Simulation summary

AlCu5Zn4 (R-3m, #166)
functional: phonons alone in r2SCAN, at 300 K
mean free path of electrons at 300 K in r2SCAN: 19.4 nm

B2Pt3 (R-3c, #167)
functional: phonons alone in r2SCAN, at 300 K
mean free path of electrons at 300 K in r2SCAN: 20.5 nm

C5Ti6 (C2/m, #12)
functional: phonons alone in r2SCAN, at 300 K
mean free path of electrons at 300 K in r2SCAN: 12.2 nm

Al3Ni2Tb (P6/mmm, #191)
functional: phonons alone in r2SCAN, at 300 K
mean free path of electrons at 300 K in r2SCAN: 7.9 nm

NiCuAl2 (Fm-3m)
functional: phonons alone in r2SCAN, at 300 K
mean free path of electrons at 300 K in r2SCAN: 22.3 nm

C6MoScTi2W2 (R3m, #160)
functional: phonons alone in r2SCAN, at 300 K
mean free path of electrons at 300 K in r2SCAN: 4.1 nm

B4Sc (P4/mbm, #127)
functional: phonons alone in r2SCAN, at 300 K
mean free path of electrons at 300 K in r2SCAN: 8.8 nm

AcNiGe2Si (I4mm)
functional: phonons alone in r2SCAN, at 300 K
mean free path of electrons at 300 K in r2SCAN: 15.0 nm

B3V (R-3m, #166)
functional: phonons alone in r2SCAN, at 300 K
mean free path of electrons at 300 K in r2SCAN: 4.8 nm

fluorite-type lanthanum dihydride
functional: phonons alone in r2SCAN, at 300 K
mean free path of electrons at 300 K in r2SCAN: 8.3 nm

LiZn3 (P6_3/mmc, #194)
functional: phonons alone in r2SCAN, at 300 K
mean free path of electrons at 300 K in r2SCAN: 16.0 nm

HfMgN3Ta (P-6m2, #187)
functional: phonons alone in r2SCAN, at 300 K
mean free path of electrons at 300 K in r2SCAN: 4.0 nm

H2SSc2 (P6_3/mmc, #194)
functional: phonons alone in r2SCAN, at 300 K
mean free path of electrons at 300 K in r2SCAN: 10.2 nm

Ag11Pd2Zn7 (P4/mmm, #123)
functional: phonons alone in r2SCAN, at 300 K
mean free path of electrons at 300 K in r2SCAN: 13.9 nm

Ga6NiSr (P4/mmm, #123)
functional: phonons alone in r2SCAN, at 300 K
mean free path of electrons at 300 K in r2SCAN: 11.0 nm

B4CN2 (Imma)
functional: phonons alone in r2SCAN, at 300 K
mean free path of electrons at 300 K in r2SCAN: 36.2 nm